orthorhombic PbCrO(BO3) (Pnma, no. 62), at 600 K
functional: r²SCAN+U
frequency at 50% cumulative lattice thermal conductivity: 42 cm^-1
frequency at 90% cumulative lattice thermal conductivity: 253 cm^-1

monoclinic SrLaMnTaO6 (Pc, no. 7)
functional: r²SCAN+U
mean force-constant self-term for Sr: 117 N/m
mean force-constant self-term for La: 175 N/m
mean force-constant self-term for Mn: 138 N/m
mean force-constant self-term for Ta: 490 N/m
mean force-constant self-term for O: 174 N/m

rhombohedral SrCo3(CO3)4 (R3, no. 146)
functional: r²SCAN+U
rms vibrational amplitude of oxygen in the c direction at 298 K: 0.128 Å
root-mean-square displacement of oxygen perpendicular to the c axis at 298 K: 0.104 Å

monoclinic Ag2Ga2TeSe3 (C2, no. 5)
functional: r²SCAN and r²SCAN+rVV10
highest polar longitudinal optical phonon frequency: 262 cm^-1

orthorhombic Ag2CdSiSe2S2 (Fmm2, no. 42)
functional: HSE06 + SOC
thermopower S (undoped, T = 900 K): -579 μV K⁻¹

hexagonal molybdenum telluride (MoTe2) (P-6m2, no. 187)
functional: r²SCAN + SOC
remark: The undoped crystal's own electrons and holes change the coefficient by 10 μV/K or more up to 10¹⁹ per cm³ at 900 K, and the second set's often at heavier doping and lower temperature too. Those values hang on the gap, and on giving electrons and holes the same relaxation time. r2SCAN usually makes a gap too narrow. HSE06 gives these bands a gap of 1.25 eV
intrinsic σ/τ along the a axis at 600 K: 0.0010 ×10¹⁸ per Ω m s
intrinsic σ/τ along the a axis at 900 K: 0.044 ×10¹⁸ per Ω m s
relaxation-time-normalized electrical conductivity of the undoped crystal parallel to the c axis at 600 K: 0.00035 ×10¹⁸ per Ω m s
relaxation-time-normalized electrical conductivity of the undoped crystal parallel to the c axis at 900 K: 0.017 ×10¹⁸ per Ω m s

WMo3Se2S6 (P-6m2), at 600 K
functional: r²SCAN+rVV10
single-grain lattice thermal conductivity κl (a axis, 100 nm grain): 25 W/m·K
lattice thermal conductivity along the b axis within a single 100 nm grain: 25 W/m·K
lattice thermal conductivity along the c axis within a single 100 nm grain: 0.33 W/m·K

tetragonal BaYS2F (P4/mmm, no. 123), hole-type charge carriers
functional: r²SCAN + SOC
S at carrier concentration 1e+18 cm⁻³ and T = 300 K: 470 μV K⁻¹
S at carrier concentration 1e+19 cm⁻³ and T = 300 K: 276 μV K⁻¹
S at carrier concentration 1e+20 cm⁻³ and T = 300 K: 113 μV K⁻¹
S at carrier concentration 1e+21 cm⁻³ and T = 300 K: 52 μV K⁻¹

rhombohedral SrLa3Mn3CrO12 (R3, no. 146), at 300 K
functional: r²SCAN+U
κ_lat: 2.1 W/m·K
κL (isotopically pure): 2.1 W/m·K
phonon thermal conductivity for a grain size of 100 nm: 2.0 W/m·K
lattice thermal diffusivity αL: 0.74 mm²/s
heat capacity at constant volume (Cv): 2.85 MJ/(m³ K)
anharmonic phonon linewidth as a percentage of phonon frequency (weighted by heat capacity): 3.2

beta-LiFePO4, at 300 K
functional: r²SCAN+U
frequency below which phonons contribute 50% of κL in 100 nm grains: 107 cm^-1
frequency below which phonons contribute 90% of κL in 100 nm grains: 225 cm^-1

orthorhombic ordered Mg0.5Zn0.5Te (Pmn2_1, no. 31), electron transport
functional: r²SCAN + SOC
peak relaxation-time-normalized power factor at 300 K: 10 ×10¹⁰ W/(m K² s)
peak relaxation-time-normalized power factor at 600 K: 33 ×10¹⁰ W/(m K² s)
peak relaxation-time-normalized power factor at 900 K: 61 ×10¹⁰ W/(m K² s)

monoclinic Sr-Cu-Sn compound SrCu2Sn2 (C2/m, no. 12)
functional: r²SCAN
electron-phonon resistivity at 300 K: 19.0 μΩ·cm

Tl2SiS3 (P-1), at 300 K
functional: r²SCAN+rVV10
frequency at 50% cumulative lattice thermal conductivity: 20 cm^-1
frequency at 90% cumulative lattice thermal conductivity: 179 cm^-1

Sr6Ru3O14 (P3)
functional: r²SCAN
ΔEf: -2.17 eV/atom

Ca2Ge (Pnma), holes
functional: r²SCAN + SOC
remark: The undoped crystal's own electrons and holes change the coefficient by 10 μV/K or more up to 10¹⁸ per cm³ at 600 K and up to 10¹⁹ at 900 K, and the second set's often at heavier doping and lower temperature too. Those values, of which some even have their sign reversed, hang on the gap, and on giving electrons and holes the same relaxation time. r2SCAN usually makes a gap too narrow. HSE06 gives these bands a gap of 0.74 eV
S at carrier concentration 1e+18 cm⁻³ and T = 600 K: 523 μV K⁻¹
S at carrier concentration 1e+19 cm⁻³ and T = 600 K: 357 μV K⁻¹
S at carrier concentration 1e+20 cm⁻³ and T = 600 K: 173 μV K⁻¹
S at carrier concentration 1e+21 cm⁻³ and T = 600 K: 53 μV K⁻¹

triclinic copper tungsten oxide (Cu2WO4) (P-1, no. 2)
functional: r²SCAN + SOC
remark: The undoped crystal's own electrons and holes change the coefficient by 10 μV/K or more up to 10¹⁹ per cm³ at 900 K, and the second set's often at heavier doping and lower temperature too. Those values, of which some even have their sign reversed, hang on the gap, and on giving electrons and holes the same relaxation time. r2SCAN usually makes a gap too narrow. HSE06 gives these bands a gap of 2.29 eV; The holes are so heavy that they may hop rather than move in bands, which the calculation assumes
Seebeck coefficient S of the undoped material in its most conductive direction at 600 K: -800 μV K⁻¹
Seebeck coefficient S of the undoped material in its most conductive direction at 900 K: -612 μV K⁻¹
zero-doping Seebeck coefficient at 600 K in the second most conductive principal direction: -423 μV K⁻¹
zero-doping Seebeck coefficient at 900 K in the second most conductive principal direction: -252 μV K⁻¹
Seebeck coefficient S of the undoped material at 600 K along the principal axis of lowest conductivity: -115 μV K⁻¹
Seebeck coefficient S of the undoped material at 900 K along the principal axis of lowest conductivity: -134 μV K⁻¹

cubic ordered In0.875Ga0.125P (F-43m, no. 216)
functional: r²SCAN+rVV10 and r²SCAN
frequency of the strongest Raman-active phonon: 305 cm^-1
Raman peak area percent (strongest line): 55
Raman scattering efficiency of the most intense mode: 1000 ×10⁻⁹ per cm per sr
total Raman scattering efficiency: 1900 ×10⁻⁹ per cm per sr
directionally averaged high-frequency permittivity: 9.66

rhombohedral Li2Ni3AsO8 (R-3, no. 148), at 300 K
functional: r²SCAN+U
single-grain lattice thermal conductivity κl (a axis, 100 nm grain): 11 W/m·K
lattice thermal conductivity along the b axis within a single 100 nm grain: 11 W/m·K
lattice thermal conductivity along the c axis within a single 100 nm grain: 14 W/m·K

huntite-type DyAl3(BO3)4
functional: r²SCAN
remark: signs depend on the cell's orientation
piezoelectric charge coefficient d11: 5.7 pC/N
piezoelectric charge coefficient d14: -8.4 pC/N

La3NbO7 (C2221)
functional: r²SCAN
ΔEf: -3.57 eV/atom

Pb2ZrTiO6 (P4mm)
functional: r²SCAN
powder d_eff: 11.0 pm/V
largest second-harmonic generation d coefficient for all-parallel polarisations: 12.9 pm/V
Miller coefficient: 0.101 pm/V

Sr2SnO4 (Pbam), at 600 K
functional: r²SCAN
frequency below which phonons contribute 50% of κL in 100 nm grains: 83 cm^-1
frequency below which phonons contribute 90% of κL in 100 nm grains: 219 cm^-1

tetragonal rubidium palladium hydride (Rb3PdH5) (P4/mbm, no. 127), hole-type charge carriers
functional: r²SCAN + SOC
S at carrier concentration 1e+18 cm⁻³ and T = 300 K: 506 μV K⁻¹
S at carrier concentration 1e+19 cm⁻³ and T = 300 K: 311 μV K⁻¹
S at carrier concentration 1e+20 cm⁻³ and T = 300 K: 135 μV K⁻¹
S at carrier concentration 1e+21 cm⁻³ and T = 300 K: 38 μV K⁻¹

hexagonal Ba-Ni-Al compound BaNi2Al9 (P6/mmm, no. 191)
functional: r²SCAN
ΔSC: 0.068 meV
superconducting London penetration depth: 58 nm
SC coherence length (ξ): 1300 nm
Sommerfeld constant γ including the electron-phonon factor (1 + λ): 13 mJ/(K² mol of formula units)
DOS at EF summed over both spin channels: 0.34 per eV per atom
ωp: 4.1 eV